Relaxed structures from a DFT study of InAlP2 (P-4m2) with Si on 1.56% of the P sites (3.4×10²⁰ cm⁻³); ordered alloy, periodic array of neutral dopants, at the undoped r2SCAN lattice

They can include metastable forms, forms that only their symmetry keeps from distorting, and reference structures, such as a clean host or a free molecule. Many lattices were held, and may come from another functional.

A doped cell (32 Al, 32 In, 63 P and 1 Si atoms, net moment 1 μB), relaxed in r2SCAN on the undoped crystal's lattice:
128
Lattice="16.0655 0 0 0 16.0655 0 8.0328 8.0328 11.3876" pbc="T T T"
In 4.018 0.007 0.002
In 12.047 0.007 0.002
In 4.018 4.01 0.002
In 12.047 4.01 0.002
In 4.018 8.03 0.002
In 8.033 8.031 0.001
In 12.048 8.03 0.002
In 16.066 8.008 0.002
In 4.018 12.052 0.002
In 8.033 12.051 0.001
In 12.048 12.052 0.002
In 16.066 12.074 0.002
P 16.066 5.966 1.545
P 16.066 10.041 1.546
P 16.066 14.116 1.545
P 4.058 2.008 1.557
P 8.033 2.008 1.551
P 12.007 2.008 1.557
P 4.018 6.021 1.552
P 8.033 6.022 1.553
P 12.048 6.021 1.552
P 4.017 10.041 1.551
P 8.033 10.041 1.552
P 12.048 10.041 1.551
P 4.018 14.061 1.552
P 8.033 14.06 1.553
P 12.048 14.061 1.552
Si 16.066 2.008 1.65
Al 2.012 6.008 2.848
Al 6.025 6.02 2.848
Al 10.04 6.02 2.848
Al 14.054 6.008 2.848
Al 2.008 10.041 2.843
Al 6.025 10.041 2.846
Al 10.041 10.041 2.846
Al 14.057 10.041 2.843
Al 2.012 14.074 2.848
Al 6.025 14.062 2.848
Al 10.04 14.062 2.848
Al 14.054 14.074 2.848
Al 2.081 18.074 2.884
Al 6.043 18.074 2.851
Al 10.023 18.074 2.851
Al 13.984 18.074 2.884
P 6.027 4.016 4.148
P 10.039 4.016 4.148
P 6.024 8.031 4.138
P 10.041 8.031 4.138
P 14.064 8.028 4.129
P 18.067 8.028 4.129
P 6.024 12.051 4.138
P 10.041 12.051 4.138
P 14.064 12.054 4.129
P 18.067 12.054 4.129
P 6.027 16.066 4.148
P 10.039 16.066 4.148
P 14.033 4.025 4.171
P 18.098 4.025 4.171
P 14.033 16.057 4.171
P 18.098 16.057 4.171
In 8.033 4.018 5.697
In 4.011 8.028 5.683
In 8.033 8.032 5.689
In 12.055 8.028 5.683
In 16.066 8.029 5.692
In 8.033 12.05 5.689
In 4.011 12.054 5.683
In 12.055 12.054 5.683
In 16.066 12.053 5.692
In 4.03 16.06 5.715
In 8.033 16.064 5.697
In 12.036 16.06 5.715
In 16.066 16.072 5.69
In 4.03 20.088 5.715
In 12.036 20.088 5.715
In 16.066 20.076 5.69
P 8.033 6.027 7.248
P 16.066 6.021 7.245
P 8.033 10.041 7.24
P 12.062 10.041 7.226
P 16.066 10.041 7.241
P 20.069 10.041 7.226
P 8.033 14.055 7.248
P 16.066 14.061 7.245
P 16.066 18.074 7.25
P 12.05 6.032 7.253
P 20.081 6.032 7.253
P 12.05 14.049 7.253
P 20.081 14.049 7.253
P 8.033 18.074 7.251
P 12.043 18.074 7.26
P 20.088 18.074 7.26
Al 6.023 6.023 8.535
Al 10.043 6.023 8.535
Al 14.06 6.026 8.542
Al 18.071 6.026 8.542
Al 6.01 10.041 8.515
Al 10.055 10.041 8.515
Al 14.06 10.041 8.537
Al 18.072 10.041 8.537
Al 6.023 14.059 8.535
Al 10.043 14.059 8.535
Al 14.06 14.056 8.542
Al 18.071 14.056 8.542
Al 10.036 18.074 8.55
Al 14.057 18.074 8.544
Al 18.074 18.074 8.544
Al 22.095 18.074 8.55
P 10.062 8.036 9.808
P 14.058 8.034 9.833
P 18.073 8.034 9.833
P 22.069 8.036 9.808
P 10.062 12.046 9.808
P 14.058 12.048 9.833
P 18.073 12.048 9.833
P 22.069 12.046 9.808
P 10.04 16.061 9.839
P 14.058 16.065 9.836
P 18.073 16.065 9.836
P 22.091 16.061 9.839
P 10.04 20.087 9.839
P 14.058 20.083 9.836
P 18.073 20.083 9.836
P 22.091 20.087 9.839
In 8.033 8.098 11.311
In 8.033 11.984 11.311
In 16.066 8.034 11.386
In 16.066 12.048 11.386
